Calculated properties

We ran EV93 on a two-dimensional structure of Zr<sub>2</sub>VSe<sub>6</sub> and found that its work function is 5.15 eV.